Calculated properties

| Compound | Symmetry | Method | Computed band gap [eV] | experimental value |
|---|---|---|---|---|
| tetragonal B2 Mg1 O4 | I-4 | r²SCAN | 7.44 | - |
| orthorhombic Ba3 O7 Pb2 | Cmcm | DD-r2SCANH with spin-orbit coupling | 1.92 | - |
| CuBr-IV | P4/nmm | r2SCAN+D4 | 1.38 | CuBr (zinc blende, F-43m): band gap = 2.91 eV (300 K) |
| orthorhombic O2 Pt1 Rb1 Tl1 | Imm2 | HSE | 1.73 | - |
| Tl2SiS3 | P-1 | rev-vdW-DF2 | 1.89 | band gap = 2.6 eV |
| monoclinic Ba1 Cl6 Sn2 | C2/m | optB86b-vdW | 3.04 | - |
| monoclinic Ni1 S3 Se2 Ta2 | C2/m | r2SCAN+rVV10 | 0.00 | - |
| FeO | Ama2 | r2SCAN+U | 0.82 | - |